Q: What does r2SCAN+rVV10 give for a surface Mo atom (bonded to 2 H and 10 Mo; 0.1 Å above the adsorbate-free surface's top heavy atom) beside reacted SiH3(NMe2) (split into C2H6NSi (on Mo) and 3 × H (on Mo)) on bare Mo(110) surface (surface coverage 0.89 nm⁻²) (remark: other products may be lower)?
A: The bond length d(Mo-H) is 2.12 Å, the minimum Mo–Mo bond length is 2.72 Å and the largest bonded Mo–Mo distance is 3.16 Å.

Task: estimate the r2SCAN ΔSCF on r2SCAN+rVV10 geometries result for a surface Al atom (bonded to 3 O, and to Cl of the adsorbate; 0.3 Å above the adsorbate-free surface's top heavy atom) beside intact adsorbed SiH3Cl on clean α-Al2O3(0001) (surface coverage 0.73 nm⁻²) (remark: its lab check passed, but had no case like this; partly dissociated, with a bond stretched by over 18%; its calibration, in a metal, may not carry over; at best metastable, as a reacted form is lower; a bond of the surface opens).
Answer: Al 2p3/2 core-level binding energy (CLBE, from the surface's pre-adsorption vacuum level, aligned to one measured peak) 78.40 eV

Q: What does HSE06 give for a Ge dangling bond (backed by three Si) near the interface of SiO2 on relaxed Si0.75Ge0.25(001) (0.5 Å into the Si0.75Ge0.25 from interface 2, total charge 0, reaction: Ge-H → bare Ge + H in a nearby bond) (remark: one path at one site in one model; more than one step, with one saddle converged; the products have a lower arrangement; this method missed its lab check)?
A: The reverse reaction barrier is 0.30 eV.

Task: estimate the PBEsol result for the band of the torsion of OH bonded to Si (mixed with the bend of OH bonded to Hf; the lower in wavenumber of 2 such; one mode per cell) at the reacting site before the step O-Hf(C5H5)(OH)2* + H2O → O-Hf(OH)3* + CpH (earlier: HfCp(NMe2)3 binds at O-H and loses NMe2 as HNMe2, then H2O replaces the grafted group's NMe2 with OH, releasing HNMe2 (twice)) on α-cristobalite SiO2(101) with 4.9 single silanols per nm² (1.6 nm² cell) (remark: not checked against measurements; less sure, as it couples to atoms that were held).
Answer: absolute IR intensity A per cell (E-field perpendicular to the surface) 34 km/mol

Task: estimate the PBEsol result for the band of the bend of OH bonded to In and Zn (the higher in wavenumber of 2 such; one mode per cell) at the reacting site after the step O-H* + O-SiH2(NHtBu)* → (O)2SiH2* + tBuNH2 (earlier: SiH2(NHtBu)2 binds at O-H and loses NHtBu as tBuNH2) on amorphous InGaZnO4 surface carrying 6.9 × 10¹⁴ OH/cm² (cell covering 1.2 square nanometres) (remark: not checked against measurements; one small patch, and a learned potential made the glass; the product may have lower forms; rough, from few k-points).
Answer: in-plane IR intensity per cell (x + y) 94 km/mol

Q: What does PBEsol on HSE06 geometries give for the Hf-vacancy pair (HfAl–VAl) in wurtzite AlN in P6_3mc (charge -1, spin 1/2, about C1 symmetry, nucleus: N with 4 Al at 1.88 to 1.90 Å, 2.89 Å from the atom with the most spin)?
A: The ¹⁴N Fermi contact hyperfine constant is 2.96 MHz, the ¹⁴N dipolar HFCC A_dip (A∥ = A_iso + 2A_dip) is 1.97 MHz, the ¹⁴N quadrupole coupling constant e²qQ/h is -0.06 MHz and the site spin magnetisation (Voronoi-cell integration) is 0.036 electrons.

Task: estimate the PW6B95-D3(BJ)//ωB97X-D3(BJ) result for the gas-phase oxidative addition of H2O to Pt(CH2CHCH2)2 to form PtH(CH2CHCH2)2(OH) (remark: the same calculation in ωB97M-V missed its lab check on transition metals' reaction enthalpies; the path may end in a higher isomer of the product).
Answer: enthalpy change of the reaction at 298 K 125.7 kJ/mol

Task: estimate the r2SCAN+rVV10 result for the reaction Ta-N + CH3OH → Ta-OCH3 + H-N of one molecule with one Ta-N bond in Ta3N5 (amorphous) (pre-reaction complex at one 1.98 Å bond chosen for its low TS energy, attacked Ta coordinated by 5 N, leaving N by 3 Ta at 95° and 159° to that bond) (remark: a learned potential made the glass; other bonds change too).
Answer: Bader atomic charge Q of the attacked tantalum centre 2.48 e, Bader charge on the leaving N atom -1.55 e, AIM charge on the oxygen atom from the reactant molecule -1.23 e and q_Bader(transferred H) 0.63 e